[an optimally tuned hybrid (PBE-based, with a spin-orbit correction)] ZnAl2Te4 (I-4): calculated excess of the least direct gap over the band gap, by the optimally tuned hybrid = 0.01 eV